{"formula": "LuNi2Ge2", "sg": "I4/mmm, #139", "xc": "mBEEF", "ΔHf [eV/atom]": -0.70}
{"formula": "FeCoPt2Ni4", "sg": "P-4m2, #115", "xc": "PET-OMat-S (machine-learned potential)", "ΔHf [eV/atom]": -0.12}
{"formula": "Ta6MoW4Ni", "sg": "Imm2", "xc": "DFT-HSE06", "ΔHf [eV/atom]": -0.08}
{"formula": "NiInGaTe4", "sg": "I-4, #82", "xc": "MACE-MPA-0 (machine-learned potential)", "ΔHf [eV/atom]": -0.27}
{"formula": "In2Al5P3Bi4", "sg": "R3m, #160", "xc": "PET-OMat-S (machine-learned potential)", "ΔHf [eV/atom]": -0.05}
{"formula": "Zr2Fe3Ni", "sg": "R-3m", "xc": "DFT-PBEsol", "remark": "not the ground state", "ΔHf [eV/atom]": -0.32}
{"formula": "KLi2LaI6", "sg": "R3, #146", "xc": "MACE-MPA-0 (machine-learned potential)", "ΔHf [eV/atom]": -1.52}
{"formula": "Pb2SnSiAs4", "sg": "I-4, #82", "xc": "DFT-r2SCAN", "ΔHf [eV/atom]": 0.01}
{"formula": "MgPb2SnTe4", "sg": "P2/m, #10", "xc": "DFT-PBEsol", "ΔHf [eV/atom]": -0.45}
{"formula": "HgCd7S6Se2", "sg": "P3m1", "xc": "DFT-r2SCAN", "ΔHf [eV/atom]": -0.70}
{"formula": "UCu2Ge2", "sg": "I4/mmm, #139", "xc": "SevenNet-0 (machine-learned potential)", "ΔHf [eV/atom]": -0.16}
{"formula": "ZrNiRh2", "sg": "Pmmm, #47", "xc": "DFT-PBEsol", "remark": "doubtful: it relaxed to a cell whose proportions differ from the given one's by over 8%", "ΔHf [eV/atom]": -0.62}
{"formula": "CuPdNi2Al2", "sg": "Amm2, #38", "xc": "DFT-PBEsol", "ΔHf [eV/atom]": -0.47}
{"formula": "MgIn2P2", "sg": "P63/mmc", "xc": "r²SCAN+rVV10", "ΔHf [eV/atom]": -0.40}
{"formula": "Ca2In", "sg": "P-62m, #189", "xc": "optB88-vdW", "remark": "doubtful: it includes the strain energy of another functional's geometry", "ΔHf [eV/atom]": -0.42}
{"formula": "HfV3O8", "sg": "C2/m", "xc": "AM05", "remark": "doubtful: it includes the strain energy of another functional's geometry", "ΔHf [eV/atom]": -2.75}